DFT results

| crystal | space group | case | method | result |
|---|---|---|---|---|
| La2MgO2Se2 | P-4m2 | - | r2SCAN meta-GGA | rms displacement at 298 K (La, c) 0.083 Å; rms displacement at 298 K (La, perpendicular to c) 0.073 Å; rms displacement at 298 K (Mg, c) 0.091 Å; rms displacement at 298 K (Mg, perpendicular to c) 0.112 Å; rms displacement at 298 K (O, c) 0.098 Å; rms displacement at 298 K (O, perpendicular to c) 0.079 Å |
| GaAl2Sb3 | No. 9 | at a temperature of 600 K | r2SCAN+rVV10 | lattice thermal conductivity 17 W/(m K); isotopically pure lattice thermal conductivity 17 W/(m K); lattice thermal conductivity in 100 nm grains 5.3 W/(m K); lattice thermal diffusivity 12 mm²/s; isochoric heat capacity 1.40 MJ/(m³ K); heat capacity weighted anharmonic linewidth percent of frequency 1.1 |